Computed values

With r²SCAN, we obtain for a random mixed crystal of Re0.75Ti0.25 in #194 (remark: The cell didn't keep the structure that is given, since the atoms of one kind of site moved 0.42 Å together, its atoms lie 0.39 Å (rms) from their sites and it was strained by 11%, so its values are those of a distorted form) a mixing energy per atom (ΔE_mix) of -192.6 meV/atom, an interaction parameter of mixing Ω_mix of -1.027 eV per shared site, a density of 16.91 g cm⁻³ and a deviation from Vegard's law, (V − V_Vegard)/V_Vegard of -0.9 %. Calculations on an Al vacancy in tetragonal AlAgSiSe4 in #82 (at the chemical potential limit most favorable to the defect) with r2SCAN+rVV10 with HSE06 band edges (remark: further charges may be stable) yield an energy of defect formation with the Fermi level at the gap centre of 1.31 eV.